DFT results

Mo(NH)F3*-to-Mo(HF)NF2* conversion on Mo/N-terminated beta-Mo2N(001) was studied in harmonic transition-state theory on rev-vdW-DF2 (remark: this method missed its lab check on barriers), where its log10 of the forward rate constant in s⁻¹ (200 °C) equals -8.0, its log10 of the forward rate constant in s⁻¹ (300 °C) equals -4.2, its log10 of the forward rate constant in s⁻¹ (400 °C) equals -1.6 and its log10 of the backward rate constant in s⁻¹ (300 °C) equals 10.3.
the reaction CpH* → (Cp)* + H* on Si-terminated Mo3Si(110) was studied in harmonic transition-state theory on RPBE//rev-vdW-DF2, where its log10 of the forward rate constant in s⁻¹ (200 °C) equals 7.8, its log10 of the forward rate constant in s⁻¹ (300 °C) equals 8.9, its log10 of the forward rate constant in s⁻¹ (400 °C) equals 9.7, its log10 of the backward rate constant in s⁻¹ (300 °C, per site at unit coverages) equals 9.3 and its log10 of the reaction probability per collision from the gas (300 °C) equals -9.1.
the reaction HF* + O* → OH* + F* on Rh(211) was studied in harmonic transition-state theory on r2SCAN+rVV10//rev-vdW-DF2 (remark: the same calculation in rev-vdW-DF2 missed its lab check on barriers; a lower minimum lies just before the saddle; the slab's lower magnetic state isn't used), where its log10 of the forward rate constant in s⁻¹ (200 °C, per site at unit coverages) equals 12.9, its log10 of the forward rate constant in s⁻¹ (300 °C, per site at unit coverages) equals 12.6 and its log10 of the forward rate constant in s⁻¹ (400 °C, per site at unit coverages) equals 12.3.
the reaction CH3CH2CH2C* → CH3CH2CHC* + H* on Si-terminated C49-TiSi2(021) (axes a < c < b) was studied in harmonic transition-state theory on r2SCAN+rVV10//rev-vdW-DF2 (remark: the same calculation in rev-vdW-DF2 missed its lab check on barriers), where its log10 of the forward rate constant in s⁻¹ (200 °C) equals 1.8, its log10 of the forward rate constant in s⁻¹ (300 °C) equals 3.7, its log10 of the forward rate constant in s⁻¹ (400 °C) equals 5.0 and its log10 of the backward rate constant in s⁻¹ (300 °C, per site at unit coverages) equals 5.2.
the reaction Ru(acac)(CO)2* → Ru(acac)(CO)* + CO* on Ru(0001) (acac: acetylacetonate) was studied in harmonic transition-state theory on rev-vdW-DF2 (remark: this method missed its lab check on barriers), where its log10 of the forward rate constant in s⁻¹ (200 °C) equals 10.6, its log10 of the forward rate constant in s⁻¹ (300 °C) equals 11.3, its log10 of the forward rate constant in s⁻¹ (400 °C) equals 11.9 and its log10 of the backward rate constant in s⁻¹ (300 °C, per site at unit coverages) equals 10.6.
the surface reaction COOH_ads → CO_ads + OH_ads over Mo(111) was studied in harmonic transition-state theory on r2SCAN+rVV10//rev-vdW-DF2 (remark: the same calculation in rev-vdW-DF2 missed its lab check on barriers), where its log10 of the forward rate constant in s⁻¹ (200 °C) equals 11.2, its log10 of the forward rate constant in s⁻¹ (300 °C) equals 11.6, its log10 of the forward rate constant in s⁻¹ (400 °C) equals 11.8 and its log10 of the backward rate constant in s⁻¹ (300 °C, per site at unit coverages) equals 1.3.
H atom transfer from adsorbed CH3NH to the Al-terminated Al3Ta(110) surface, leaving CH2NH* was studied in harmonic transition-state theory on rev-vdW-DF2 (remark: this method missed its lab check on barriers), where its log10 of the forward rate constant in s⁻¹ (200 °C) equals -5.5, its log10 of the forward rate constant in s⁻¹ (300 °C) equals -2.4, its log10 of the forward rate constant in s⁻¹ (400 °C) equals -0.2 and its log10 of the backward rate constant in s⁻¹ (300 °C, per site at unit coverages) equals 7.5.
Within harmonic transition-state theory on optB88-vdW//rev-vdW-DF2, the dissociation step Al(CH3CH(CH2)CH3)2Br(ad) → Al(CH3CH(CH2)CH3)2(ad) + Br(ad) on the Al/Sc-terminated Al3Sc(111) slab (remark: the same calculation in rev-vdW-DF2 missed its lab check on barriers; no saddle, as the path falls straight to the products) is found to have a log10 of the forward rate constant in s⁻¹ (200 °C) of 12.3, a log10 of the forward rate constant in s⁻¹ (300 °C) of 12.4, a log10 of the forward rate constant in s⁻¹ (400 °C) of 12.5, a log10 of the backward rate constant in s⁻¹ (300 °C, per site at unit coverages) of 10.7 and a log10 of the reaction probability per collision from the gas (300 °C) of 0.0.
the step in which adsorbed WO2Cl2 and adsorbed SiCl3 react to give adsorbed WO2Cl and adsorbed SiCl4 on Si-terminated tetragonal WSi2(112) was studied in harmonic transition-state theory on optB88-vdW//rev-vdW-DF2 (remark: the same calculation in rev-vdW-DF2 missed its lab check on barriers; a lower path, on which other bonds change too, may exist; a much lower path may exist; further bonds break past the saddle), where its log10 of the forward rate constant in s⁻¹ (200 °C, per site at unit coverages) equals -2.6, its log10 of the forward rate constant in s⁻¹ (300 °C, per site at unit coverages) equals 0.2, its log10 of the forward rate constant in s⁻¹ (400 °C, per site at unit coverages) equals 2.2 and its log10 of the backward rate constant in s⁻¹ (300 °C, per site at unit coverages) equals 6.4.
Within harmonic transition-state theory on optB88-vdW//rev-vdW-DF2, the reaction CHCC* → CH* + C2* on W(110) (remark: the same calculation in rev-vdW-DF2 missed its lab check on barriers) is found to have a log10 of the forward rate constant in s⁻¹ (200 °C) of 9.9, a log10 of the forward rate constant in s⁻¹ (300 °C) of 10.5, a log10 of the forward rate constant in s⁻¹ (400 °C) of 10.9 and a log10 of the backward rate constant in s⁻¹ (300 °C, per site at unit coverages) of -1.1.
Within harmonic transition-state theory on RPBE//rev-vdW-DF2, the elementary step *PtCl2(CO)2 + *SiCl3 → *PtCl(CO)2 + *SiCl4 on the Si-terminated (011) surface of PtSi (b < a < c setting) (remark: a pose with a barely broken bond is lower; further bonds break past the saddle) is found to have a log10 of the forward rate constant in s⁻¹ (200 °C, per site at unit coverages) of 4.6, a log10 of the forward rate constant in s⁻¹ (300 °C, per site at unit coverages) of 5.9 and a log10 of the forward rate constant in s⁻¹ (400 °C, per site at unit coverages) of 6.9.
the reaction CHCHCH2O* + O* → CCHCH2O* + OH* on the Co(0001) surface was studied in harmonic transition-state theory on RPBE//rev-vdW-DF2, where its log10 of the forward rate constant in s⁻¹ (200 °C, per site at unit coverages) equals 3.8, its log10 of the forward rate constant in s⁻¹ (300 °C, per site at unit coverages) equals 5.4, its log10 of the forward rate constant in s⁻¹ (400 °C, per site at unit coverages) equals 6.6 and its log10 of the backward rate constant in s⁻¹ (300 °C, per site at unit coverages) equals 5.5.
the elementary step SiClN(CH3)2* + * → SiN(CH3)2* + Cl* on tetragonal MoSi2(112) with Si termination was studied in harmonic transition-state theory on rev-vdW-DF2 (remark: this method missed its lab check on barriers), where its log10 of the forward rate constant in s⁻¹ (200 °C) equals 8.3, its log10 of the forward rate constant in s⁻¹ (300 °C) equals 9.1, its log10 of the forward rate constant in s⁻¹ (400 °C) equals 9.6 and its log10 of the backward rate constant in s⁻¹ (300 °C, per site at unit coverages) equals 7.6.
Within harmonic transition-state theory on optB88-vdW//rev-vdW-DF2, the SiCl4* → SiCl3* + Cl* step on the Ni-terminated δ-Ni2Si(100) slab (axes b < a < c) (remark: the same calculation in rev-vdW-DF2 missed its lab check on barriers; the saddle is mainly another motion than the bond's breaking) is found to have a log10 of the forward rate constant in s⁻¹ (200 °C) of 8.0, a log10 of the forward rate constant in s⁻¹ (300 °C) of 8.8, a log10 of the forward rate constant in s⁻¹ (400 °C) of 9.3, a log10 of the backward rate constant in s⁻¹ (300 °C, per site at unit coverages) of -1.1 and a log10 of the reaction probability per collision from the gas (300 °C) of -0.1.
the reaction NiCp2* → Ni(Cp)* + (Cp)* on Ni/Si-terminated NiSi(111) was studied in harmonic transition-state theory on RPBE//rev-vdW-DF2 (remark: the saddle has no imaginary mode on a rigid slab; the saddle is mainly another motion than the bond's breaking), where its log10 of the forward rate constant in s⁻¹ (200 °C) equals -3.1, its log10 of the forward rate constant in s⁻¹ (300 °C) equals -0.3, its log10 of the forward rate constant in s⁻¹ (400 °C) equals 1.7, its log10 of the backward rate constant in s⁻¹ (300 °C, per site at unit coverages) equals -17.0 and its log10 of the reaction probability per collision from the gas (300 °C) equals -13.8.
Within harmonic transition-state theory on optB88-vdW//rev-vdW-DF2, the decomposition of chemisorbed or physisorbed CH3CH(CH2)CH3 to surface-bound CH3CH(CH)CH3 and H on Al/Co-terminated CoAl(110) (remark: the same calculation in rev-vdW-DF2 missed its lab check on barriers) is found to have a log10 of the forward rate constant in s⁻¹ (200 °C) of 10.6, a log10 of the forward rate constant in s⁻¹ (300 °C) of 11.0, a log10 of the forward rate constant in s⁻¹ (400 °C) of 11.4 and a log10 of the backward rate constant in s⁻¹ (300 °C, per site at unit coverages) of 6.4.
Within harmonic transition-state theory on r2SCAN+rVV10//rev-vdW-DF2, H atom transfer from adsorbed CH2NH to the Si-terminated Mo5Si3(110) surface, leaving CHNH* (remark: the same calculation in rev-vdW-DF2 missed its lab check on barriers) is found to have a log10 of the forward rate constant in s⁻¹ (200 °C) of 1.7, a log10 of the forward rate constant in s⁻¹ (300 °C) of 3.8, a log10 of the forward rate constant in s⁻¹ (400 °C) of 5.2, a log10 of the backward rate constant in s⁻¹ (300 °C, per site at unit coverages) of 4.4 and a log10 of the reaction probability per collision from the gas (300 °C) of 0.0.
the NH(a) → H(a) + N(a) dissociation step on the Ir(211) facet was studied in harmonic transition-state theory on rev-vdW-DF2 (remark: this method missed its lab check on barriers), where its log10 of the forward rate constant in s⁻¹ (200 °C) equals 2.2, its log10 of the forward rate constant in s⁻¹ (300 °C) equals 4.1, its log10 of the forward rate constant in s⁻¹ (400 °C) equals 5.4 and its log10 of the backward rate constant in s⁻¹ (300 °C, per site at unit coverages) equals 2.1.
Within harmonic transition-state theory on r2SCAN+rVV10//rev-vdW-DF2, the surface reaction CHCHCCO_ads → C2H2_ads + CCO_ads over Cu(111) (remark: the same calculation in rev-vdW-DF2 missed its lab check on barriers) is found to have a log10 of the forward rate constant in s⁻¹ (200 °C) of 0.2, a log10 of the forward rate constant in s⁻¹ (300 °C) of 2.4, a log10 of the forward rate constant in s⁻¹ (400 °C) of 3.9 and a log10 of the backward rate constant in s⁻¹ (300 °C, per site at unit coverages) of 2.2.
splitting of Al(CH3)F* into AlF* and CH3* on Al-terminated γ-TiAl(110) was studied in harmonic transition-state theory on r2SCAN+rVV10//rev-vdW-DF2 (remark: the same calculation in rev-vdW-DF2 missed its lab check on barriers; only an estimate, as no saddle converged; the slab's lower magnetic state isn't used), where its log10 of the forward rate constant in s⁻¹ (200 °C) equals 6.1, its log10 of the forward rate constant in s⁻¹ (300 °C) equals 7.2, its log10 of the forward rate constant in s⁻¹ (400 °C) equals 8.0 and its log10 of the backward rate constant in s⁻¹ (300 °C, per site at unit coverages) equals 12.3.
the reaction SiBrCH3* → CH3* + SiBr* on Si-terminated TaSi2(10-12) was studied in harmonic transition-state theory on r2SCAN+rVV10//rev-vdW-DF2 (remark: the same calculation in rev-vdW-DF2 missed its lab check on barriers; a lower path, on which other bonds change too, may exist), where its log10 of the forward rate constant in s⁻¹ (200 °C) equals -1.6, its log10 of the forward rate constant in s⁻¹ (300 °C) equals 0.9, its log10 of the forward rate constant in s⁻¹ (400 °C) equals 2.7 and its log10 of the backward rate constant in s⁻¹ (300 °C, per site at unit coverages) equals -2.6.
H atom transfer from adsorbed CH3NHCH to the Si-terminated CoSi2(111) surface, leaving CH3NHC* was studied in harmonic transition-state theory on RPBE//rev-vdW-DF2, where its log10 of the forward rate constant in s⁻¹ (200 °C) equals 6.7, its log10 of the forward rate constant in s⁻¹ (300 °C) equals 8.0, its log10 of the forward rate constant in s⁻¹ (400 °C) equals 9.0 and its log10 of the backward rate constant in s⁻¹ (300 °C, per site at unit coverages) equals 5.7.
the reaction CH2OH* → HCHO* + H* on Al/Rh-terminated RhAl(110) was studied in harmonic transition-state theory on r2SCAN+rVV10//rev-vdW-DF2 (remark: the same calculation in rev-vdW-DF2 missed its lab check on barriers), where its log10 of the forward rate constant in s⁻¹ (200 °C) equals 8.8, its log10 of the forward rate constant in s⁻¹ (300 °C) equals 9.5, its log10 of the forward rate constant in s⁻¹ (400 °C) equals 10.0 and its log10 of the backward rate constant in s⁻¹ (300 °C, per site at unit coverages) equals 4.9.
Within harmonic transition-state theory on rev-vdW-DF2, the reaction Co(CH2CHCH2)* → Co* + CH2CHCH2* on Co/Si-terminated CoSi(100) precovered with 15.4 Si per nm² (1.17 nm² cell) (remark: this method missed its lab check on clean surfaces' barriers; the surface itself rearranges; the layer rearranges into a higher form than its reference, and a lower one may exist) is found to have a log10 of the forward rate constant in s⁻¹ (200 °C) of 3.6, a log10 of the forward rate constant in s⁻¹ (300 °C) of 5.3, a log10 of the forward rate constant in s⁻¹ (400 °C) of 6.5 and a log10 of the backward rate constant in s⁻¹ (300 °C, per site at unit coverages) of -4.5.